1. HfSiO4 (I41/amd), Sb on Hf's site, charge -2, spin 1/2, about D2d symmetry, nucleus: Sb with 4 O at 2.25 Å, part of the defect and with the most spin: PBEsol on HSE06 geometries (remark: this charge is never the stable one) quadrupole coupling eQVzz/h of ¹²¹Sb 851 MHz, net spin on the atom (in its Voronoi cell) 0.390 electrons